RPBE on rescaled r²SCAN geometries gives a pair of substitutional ruthenium (replacing aluminum) and interstitial hydrogen atoms in Al [Fm-3m, cubic] (108-site cell, 1.72 Å separation, no common host neighbours, H with 3 Al neighbours) (remark: not checked against measurements) a binding energy of the complex (positive if association is favoured) of -0.028 eV.

PBEsol on rescaled r²SCAN geometries predicts that the Mg_Cu–Mg_Cu defect pair in Cu [Fm-3m, cubic] (108-atom host supercell) (remark: the same calculation in r2SCAN missed its lab check on indium's pairs in Cu and Ag) has an E$_b$ of the most stable configuration found (E$_b$ > 0 for attraction) of 0.030 eV.

HSE06+rVV10 on r²SCAN+rVV10 geometries predicts that one Mo atom on free-standing monolayer 1H-MoTe2 with one Te vacancy in the upper face (remark: the same calculation in r2SCAN+rVV10 missed its lab check) has an adsorption energy at the most stable site, relative to the isolated atom (positive = bound) of 4.69 eV, an energy at the penetration transition state, referenced to the free atom of -2.53 eV, a ΔE$_{min}$ (ref. adatom on pristine sheet) of -3.52 eV and an energy at the top of the pass-through path measured from the adatom state on the pristine monolayer of -1.35 eV.

PBEsol on rescaled r²SCAN geometries predicts that W on one Mo site paired with F displaced from the center of a second, vacant Mo site in Mo [Im-3m, cubic] (3.80 Å pair in a 108-site cell, parent sites 4.46 Å apart, 2 host atoms common to both first shells, F–Mo coordination number 5) (remark: the same calculation in r2SCAN missed its lab check on indium's pairs in Cu and Ag; may include binding to the vacancy beside F) has a binding energy of the complex (positive if association is favoured) of -0.005 eV.

PBEsol on rescaled r²SCAN geometries predicts that the interstitial-substitutional O-P pair (P on the Ru site) in Ru [P6$_3$/mmc, hexagonal] (96-site cell, 1.67 Å separation, no common host neighbours, O with 3 Ru neighbours) (remark: not checked against measurements) has a binding energy of the complex (positive if association is favoured) of 1.402 eV.

r²SCAN+rVV10 gives Pb/1H-MoTe$_2$ free-standing monolayer with one Te2 double vacancy, both Te atoms of a column removed (one Pb atom) (remark: this method missed its lab check) an adsorption energy at the most stable site, relative to the isolated atom (positive = bound) of 3.08 eV, an energy at the penetration transition state, referenced to the free atom of -1.97 eV, an energy at the most stable site relative to bulk Pb of 0.02 eV, an energy relative to bulk Pb at the transition state for passing through of 1.13 eV, a ΔE$_{min}$ (ref. adatom on pristine sheet) of -1.95 eV and an energy at the top of the pass-through path measured from the adatom state on the pristine monolayer of -0.84 eV.

r²SCAN+rVV10 predicts that one S atom on free-standing graphene with a trivacancy (remark: barely checked against measurements) has an adsorption energy at the most favorable site (isolated-atom reference, positive if exothermic) of 6.01 eV and a ΔE$_{trap}$ at the deepest site (relative to a pristine-sheet adatom, negative if trapped) of -5.44 eV.

RPBE on rescaled r²SCAN geometries predicts that a pair of substitutional titanium (replacing cobalt) and interstitial oxygen atoms in Co [Fm-3m, cubic] (108-site supercell, pair separation 1.89 Å, 4 common host neighbors, O coordinated by 5 Co) (remark: not checked against measurements) has a binding energy of the complex (positive if association is favoured) of 0.813 eV.

rev-vdW-DF2 on r²SCAN+rVV10 geometries predicts that Pb/1H-MoSe$_2$ free-standing monolayer with one Se2 double vacancy, both Se atoms of a column removed (one Pb atom) (remark: the same calculation in r2SCAN+rVV10 missed its lab check) has an adsorption energy at the most stable site, relative to the isolated atom (positive = bound) of 2.98 eV and a ΔE$_{min}$ (ref. adatom on pristine sheet) of -1.91 eV.

RPBE on r²SCAN+rVV10 geometries gives one strontium atom on an unsupported hexagonal BN monolayer with a 21.8° tilt boundary of five- and seven-membered rings, with N-N bonds (remark: the same calculation in r2SCAN+rVV10 missed its lab check) an adsorption energy at the most stable site, relative to the isolated atom (positive = bound) of 1.57 eV, an energy at the penetration transition state, referenced to the free atom of 3.54 eV, a ΔE$_{min}$ (ref. adatom on pristine sheet) of -1.70 eV and an energy at the top of the pass-through path measured from the adatom state on the pristine monolayer of 3.41 eV.

rev-vdW-DF2 on r²SCAN+rVV10 geometries gives one Cl atom on free-standing graphene with a single C vacancy whose 3 rim atoms are replaced by N (remark: barely checked against measurements) an adsorption energy at the most favorable site (isolated-atom reference, positive if exothermic) of 1.52 eV, a relative energy at the most stable site, ½ Cl$_2$ reference of -0.10 eV and a ΔE$_{trap}$ at the deepest site (relative to a pristine-sheet adatom, negative if trapped) of -0.45 eV.

HSE06+rVV10 on r²SCAN+rVV10 geometries predicts that Cd/1H-MoTe$_2$ free-standing monolayer with one Te2 double vacancy, both Te atoms of a column removed (one Cd atom) (remark: the same calculation in r2SCAN+rVV10 missed its lab check; at its deepest site the atom has taken the place of one Mo, which it pushed off) has an adsorption energy at the most stable site, relative to the isolated atom (positive = bound) of 1.56 eV and a ΔE$_{min}$ (ref. adatom on pristine sheet) of -1.28 eV.

r2SCAN predicts that a pair of substitutional copper (replacing iridium) and interstitial nitrogen atoms in Ir [Fm-3m, cubic] (108-site cell, 1.83 Å separation, no common host neighbours, N with 3 Ir neighbours) (remark: not checked against measurements) has a binding energy of the complex (positive if association is favoured) of 0.257 eV.

rev-vdW-DF2 on r²SCAN+rVV10 geometries predicts that the system of one Cl atom and an unsupported 1H-WSe$_2$ monolayer with one vacant Se site in its upper face (remark: barely checked against measurements) has an adsorption energy at the most favorable site (isolated-atom reference, positive if exothermic) of 2.97 eV, a relative energy at the most stable site, ½ Cl$_2$ reference of -1.55 eV and a ΔE$_{trap}$ at the deepest site (relative to a pristine-sheet adatom, negative if trapped) of -1.81 eV.

r2SCAN gives a pair of substitutional manganese (replacing copper) and interstitial nitrogen atoms in CuAl$_2$ [I4/mcm, tetragonal] (θ phase, supercell of 96 sites, pair separation 2.98 Å, 2 common host neighbours, N coordinated by 4 Al) (remark: not checked against measurements; the functionals find different magnetic states; may not be converged with the k-mesh) a binding energy of the complex (positive if association is favoured) of -0.045 eV.

r²SCAN+rVV10 predicts that one Al atom on free-standing pristine monolayer 1T-ZrS2 (remark: this method missed its lab check) has an adsorption energy at the most stable site, relative to the isolated atom (positive = bound) of 2.58 eV and an energy at the most stable site relative to bulk Al of 1.16 eV.

HSE06+rVV10 on r²SCAN+rVV10 geometries gives one Li adatom on freestanding perfect 1H-WSe$_2$ monolayer with the in-plane lattice expanded by 6% biaxially (remark: the same calculation in r2SCAN+rVV10 missed its lab check) an adsorption energy at the most stable site, relative to the isolated atom (positive = bound) of 2.15 eV and an energy at the penetration transition state, referenced to the free atom of -0.17 eV.

rev-vdW-DF2 on r²SCAN+rVV10 geometries gives one Sc atom on an ideal, vacancy-free GaSe ML membrane (freestanding) (remark: the same calculation in r2SCAN+rVV10 missed its lab check; may not be converged; a lower state that displaces an atom of the sheet isn't counted) an adsorption energy at the most stable site, relative to the isolated atom (positive = bound) of 2.55 eV.

HSE06-D3(BJ) on r²SCAN+rVV10 geometries gives one Br atom on free-standing graphene with a four-atom hole (one C and its three neighbours) (remark: barely checked against measurements) an adsorption energy at the most favorable site (isolated-atom reference, positive if exothermic) of 1.32 eV, a relative energy at the most stable site, ½ Br$_2$ reference of -0.17 eV and a ΔE$_{trap}$ at the deepest site (relative to a pristine-sheet adatom, negative if trapped) of -0.74 eV.

r²SCAN+rVV10 gives one F atom on free-standing monolayer 1H-MoS2 with two S vacancies, one in each face and as close as they can be (remark: barely checked against measurements) an adsorption energy at the most favorable site (isolated-atom reference, positive if exothermic) of 4.68 eV, a relative energy at the most stable site, ½ F$_2$ reference of -3.84 eV and a ΔE$_{trap}$ at the deepest site (relative to a pristine-sheet adatom, negative if trapped) of -3.30 eV.

RPBE on r²SCAN+rVV10 geometries gives single Ca atom on freestanding pristine monolayer 1T-ZrS$_2$ (remark: the same calculation in r2SCAN+rVV10 missed its lab check) an adsorption energy at the most stable site, relative to the isolated atom (positive = bound) of 3.44 eV.

r²SCAN+rVV10 predicts that one H atom on a free-standing trigonal-prismatic (1H) MoS$_2$ monolayer with one missing S in each face at the closest possible spacing (remark: barely checked against measurements) has an adsorption energy at the most favorable site (isolated-atom reference, positive if exothermic) of 2.79 eV, a relative energy at the most stable site, ½ H$_2$ reference of -0.46 eV and a ΔE$_{trap}$ at the deepest site (relative to a pristine-sheet adatom, negative if trapped) of -2.03 eV.

r2SCAN gives a pair of substitutional titanium (replacing rhodium) and interstitial oxygen atoms in Rh [Fm-3m, cubic] (108-atom host supercell) (remark: not checked against measurements; the interaction reaches far, so further shells and periodic images may matter) an E$_b$ of the most stable configuration found (E$_b$ > 0 for attraction) of 0.828 eV.

r²SCAN+rVV10 predicts that one F atom on unsupported monolayer graphene containing a six-atom ring vacancy with substitutional O at its 6 edge sites (remark: barely checked against measurements) has an adsorption energy at the most favorable site (isolated-atom reference, positive if exothermic) of 2.41 eV, a relative energy at the most stable site, ½ F$_2$ reference of -1.57 eV and a ΔE$_{trap}$ at the deepest site (relative to a pristine-sheet adatom, negative if trapped) of -0.89 eV.

RPBE on rescaled r²SCAN geometries gives the C-H complex (off-center substitutional C at the Ni site, interstitial H) in NiSi [Pnma, orthorhombic] (MnP structure type, 96 lattice sites, pair separation 2.28 Å, no common host nearest neighbours, C with 4 Si and 1 Ni nearest neighbours, H with 2 Ni and 1 Si) (remark: not checked against measurements; may include binding to the vacancy beside C; the interaction reaches far, so further shells and periodic images may matter) a binding energy of the complex (positive if association is favoured) of 0.274 eV.

rev-vdW-DF2 on r²SCAN+rVV10 geometries gives one Sc atom on suspended single-layer 1H-MoSe$_2$ with a vacancy cluster of one Mo plus three nearest-neighbour Se atoms, cut from the top face (remark: the same calculation in r2SCAN+rVV10 missed its lab check) an adsorption energy at the most stable site, relative to the isolated atom (positive = bound) of 6.18 eV and a ΔE$_{min}$ (ref. adatom on pristine sheet) of -4.30 eV.

r²SCAN+rVV10 predicts that one Br atom on free-standing monolayer h-BN with a four-atom hole (one N and its three neighbours) whose 6 rim atoms each carry one H (remark: barely checked against measurements) has an adsorption energy at the most favorable site (isolated-atom reference, positive if exothermic) of 0.71 eV, a relative energy at the most stable site, ½ Br$_2$ reference of 0.44 eV and a ΔE$_{trap}$ at the deepest site (relative to a pristine-sheet adatom, negative if trapped) of -0.19 eV.

r²SCAN+rVV10 predicts that one O atom on a free-standing trigonal-prismatic (1H) MoS$_2$ monolayer with one missing S in each face at the closest possible spacing (remark: barely checked against measurements) has an adsorption energy at the most favorable site (isolated-atom reference, positive if exothermic) of 7.10 eV, a relative energy at the most stable site, ½ O$_2$ reference of -4.30 eV and a ΔE$_{trap}$ at the deepest site (relative to a pristine-sheet adatom, negative if trapped) of -3.72 eV.

r²SCAN+rVV10 predicts that single Sn atom on freestanding pristine monolayer 1T-PtS$_2$ (remark: this method missed its lab check; may not be converged; at its deepest site the atom has taken the place of one Pt, which it pushed off) has an adsorption energy at the most stable site, relative to the isolated atom (positive = bound) of 2.28 eV and an energy at the most stable site relative to bulk Sn of 1.11 eV.

rev-vdW-DF2 on r²SCAN+rVV10 geometries predicts that Pt adatom on free-standing 1H-phase MoS$_2$ monolayer under 2% biaxial tension with a top-face and a bottom-face S vacancy placed as close as possible (remark: the same calculation in r2SCAN+rVV10 missed its lab check) has an adsorption energy at the most stable site, relative to the isolated atom (positive = bound) of 5.64 eV and a ΔE$_{min}$ (ref. adatom on pristine sheet) of -2.41 eV.

r²SCAN+rVV10 gives one Si atom on free-standing graphene with a six-atom hole (one ring) (remark: barely checked against measurements) an adsorption energy at the most favorable site (isolated-atom reference, positive if exothermic) of 6.96 eV and a ΔE$_{trap}$ at the deepest site (relative to a pristine-sheet adatom, negative if trapped) of -6.39 eV.

r²SCAN+rVV10 predicts that the system of one H atom and an unsupported 1H-WSe$_2$ monolayer with one vacant Se site in its upper face (remark: barely checked against measurements) has an adsorption energy at the most favorable site (isolated-atom reference, positive if exothermic) of 2.60 eV and a relative energy at the most stable site, ½ H$_2$ reference of -0.28 eV.